Computed values

According to B2GP-PLYP-D3(BJ)//ωB97X-D3(BJ), the gas-phase dissociative ionization e⁻ + ReOBr → ReO⁺ + Br + 2 e⁻ (remark: not checked against measurements; a ground state's spin is unsure) has a thermochemical threshold at 0 K of 12.99 eV.